{"compound": "a free-standing (011) film of 12 cation layers cut from polar orthorhombic (Pca21) ZrO2", "system": "polar axis c, bare", "method": "r2SCAN+rVV10", "remark": "not checked against measurements; it may have no barrier to the lower form; only metastable; the k-mesh can miss a band edge", "IP of the P+ surface [eV]": 3.95, "ionization potential of the negatively polarized surface [eV]": 6.26, "electron affinity χ of the positively poled surface [eV]": 1.97, "E_vac − E_CBM at the negative polar face [eV]": 4.28, "calculated band gap (counting any surface states) [eV]": 1.97}
{"compound": "unsupported 5-cation-layer HfO2 (010) slab cleaved from the monoclinic P21/c phase", "system": "bare", "method": "HSE06 on r2SCAN+rVV10 geometries", "remark": "not checked against measurements; the k-mesh can miss a band edge", "mean ionization potential (IP) of the top and bottom surfaces [eV]": 8.98, "average electron affinity (EA) of the top and bottom surfaces [eV]": 3.97}
{"compound": "freestanding (010)-oriented Hf0.5Zr0.5O2 thin film 6 cation layers thick, cut from the ferroelectric orthorhombic Pca2_1 phase", "system": "polar axis c, Hf and Zr in alternate planes, with 2 × (O added as a peroxide) on each face per 27 Å² cell", "method": "r2SCAN+rVV10", "remark": "the same calculation in HSE06 missed its lab check; the k-mesh can miss a band edge", "bulk-based ionization potential (IP) of the surface with higher E_vac [eV]": 9.36, "ionization energy (IE) from the bulk VBM to the lower of the two faces' vacuum levels [eV]": 8.20}